DFT results

Q: What does harmonic transition-state theory on rev-vdW-DF2 give for the reaction N2O* → N2* + O* on Rh(111) precovered with 1.9 acac per nm² (1.57 nm² cell, acac: acetylacetonate) (remark: this method missed its lab check on clean surfaces' barriers)?
A: The log10 of the forward rate constant in s⁻¹ (200 °C) is 12.4, the log10 of the forward rate constant in s⁻¹ (300 °C) is 12.5, the log10 of the forward rate constant in s⁻¹ (400 °C) is 12.7, the log10 of the backward rate constant in s⁻¹ (300 °C, per site at unit coverages) is -9.7 and the log10 of the reaction probability per collision from the gas (300 °C, if the layer doesn't block it) is 0.0.

Q: What does harmonic transition-state theory on optB88-vdW//rev-vdW-DF2 give for SiF2CH3(ads) → CH3(ads) + SiF2(ads) on mixed-terminated (Co/Si) CoSi2(110) (remark: the same calculation in rev-vdW-DF2 missed its lab check on barriers)?
A: The log10 of the forward rate constant in s⁻¹ (200 °C) is 2.7, the log10 of the forward rate constant in s⁻¹ (300 °C) is 4.4, the log10 of the forward rate constant in s⁻¹ (400 °C) is 5.5 and the log10 of the backward rate constant in s⁻¹ (300 °C, per site at unit coverages) is 7.0.

Task: estimate the harmonic transition-state theory on rev-vdW-DF2 result for the reaction Ni(dmap)2* → Ni(CH3N(CH3)CHCH(CH3)O)(dmap)* + H* on Ni/Si-terminated NiSi(111) precovered with 3.9 I per nm² (1.54 nm² cell, dmap: 1-dimethylamino-2-propoxide) (remark: this method missed its lab check on clean surfaces' barriers; the barrier may be far too high, as the path may not begin at the reactant's lowest pose; the layer rearranges into a higher form than its reference, and a lower one may exist; may be too fast, as any rise to the separated fragments isn't counted).
Answer: log10 of the forward rate constant in s⁻¹ (200 °C) -11.3, log10 of the forward rate constant in s⁻¹ (300 °C) -7.2 and log10 of the forward rate constant in s⁻¹ (400 °C) -4.3

Task: estimate the harmonic transition-state theory on optB88-vdW//rev-vdW-DF2 result for the reaction Ir(MeCp)(cod)* + O* → Ir(cyclo[C(CH2)CHCHCHCH])(cod)* + OH* on Ir(111) precovered with 7.4 O per nm² (1.61 nm² cell, cod: 1,5-cyclooctadiene) (remark: the same calculation in rev-vdW-DF2 missed its lab check on clean surfaces' barriers; includes a transfer of charge that depends on the cell, and is probably overstated; the barrier may be too high, as the path starts above the reactants' lowest state; may be too fast, as any rise to the separated fragments isn't counted).
Answer: log10 of the forward rate constant in s⁻¹ (200 °C, per site at unit coverages) 2.7, log10 of the forward rate constant in s⁻¹ (300 °C, per site at unit coverages) 4.4 and log10 of the forward rate constant in s⁻¹ (400 °C, per site at unit coverages) 5.7

Task: estimate the harmonic transition-state theory on rev-vdW-DF2 result for the dissociation of adsorbed WO(C6H6) into adsorbed W(C6H6) and O on W(110) (remark: this method missed its lab check on barriers; an adsorbate's ring lies on the surface, and has nearly left its metal; the barrier may be far too high, as the path may not begin at the reactant's lowest pose).
Answer: log10 of the forward rate constant in s⁻¹ (200 °C) 1.9, log10 of the forward rate constant in s⁻¹ (300 °C) 3.9, log10 of the forward rate constant in s⁻¹ (400 °C) 5.3 and log10 of the backward rate constant in s⁻¹ (300 °C, per site at unit coverages) 4.1

Q: What does harmonic transition-state theory on rev-vdW-DF2 give for Ru(hfac)* + O* to Ru* + CF3C(O)2CHC(CF3)O* on ruthenium(0001) (hfac: hexafluoroacetylacetonate) (remark: this method missed its lab check on barriers; the saddle is only one stage's, and another may be higher; the barrier may be far too high, as the path may not begin at the reactant's lowest pose; DFT didn't follow the whole path)?
A: The log10 of the forward rate constant in s⁻¹ (200 °C, per site at unit coverages) is -5.0, the log10 of the forward rate constant in s⁻¹ (300 °C, per site at unit coverages) is -1.9, the log10 of the forward rate constant in s⁻¹ (400 °C, per site at unit coverages) is 0.2 and the log10 of the backward rate constant in s⁻¹ (300 °C, per site at unit coverages) is 7.4.

Q: What does harmonic transition-state theory on RPBE//rev-vdW-DF2 give for the decomposition SiFN(CH3)2* → N(CH3)2* + SiF* on Si/Ti-terminated C54-structured TiSi2(131) (axes a < b < c)?
A: The log10 of the forward rate constant in s⁻¹ (200 °C) is 10.1, the log10 of the forward rate constant in s⁻¹ (300 °C) is 10.7, the log10 of the forward rate constant in s⁻¹ (400 °C) is 11.1 and the log10 of the backward rate constant in s⁻¹ (300 °C, per site at unit coverages) is 10.0.

Task: estimate the harmonic transition-state theory on optB88-vdW//rev-vdW-DF2 result for HCl* dissociation to Cl* + H* on Cl-precovered (9.2 nm⁻²) Si-terminated TaSi2(10-12) (1.53 nm² cell) (remark: the same calculation in rev-vdW-DF2 missed its lab check on clean surfaces' barriers; the surface itself rearranges; the layer has a lower arrangement that the search missed; the layer rearranges into a higher form than its reference, and a lower one may exist; may include a further rebuilding of the surface; the layer is metastable).
Answer: log10 of the forward rate constant in s⁻¹ (200 °C) -3.0, log10 of the forward rate constant in s⁻¹ (300 °C) -0.5 and log10 of the forward rate constant in s⁻¹ (400 °C) 1.3